Calculated properties

Nb4W2Ga3C3 (C2/c); DFT-r2SCAN; 4p-projected electron count per Ga site in the occupied bands 2.2; normalized first moment of the occupied Ga 4p projected density of states about E_F -3.46 eV; 2p-projected electron count per C site in the occupied bands 3.2; normalized first moment of the occupied C 2p projected density of states about E_F -5.41 eV
FeCo2PtN (P4/mmm); DFT-r2SCAN; V/N 11.1 Å3/atom
Rb3Zn2CoF9 (P-3m1); r2SCAN+U; principal component of the electric field gradient at the zinc site -0.025 ×10²¹ V/m²; electric field gradient asymmetry η at the zinc nucleus 0.23; magnitude of C_Q(Zn) 0.073 MHz; frequency of the uppermost Zn NQR line 0.022 MHz; principal component of the electric field gradient at the cobalt site 9.07 ×10²¹ V/m²; electric field gradient asymmetry η at the cobalt nucleus 0.00
CsRbSrF4 (I4mm); DFT-r2SCAN; average QTAIM charge of Cs 0.90 e; average QTAIM charge of Rb 0.91 e; average QTAIM charge of Sr 1.68 e; average QTAIM charge of F -0.87 e